Au3V in I4/mmm, neutral gold-on-vanadium antisite defect, 32-atom cell, Au-rich
functional: SevenNet-l3i5 (machine-learned potential)
remark: doubtful: it relaxed to a cell whose proportions differ from the given one's by over 8%
energy of formation: 0.20 eV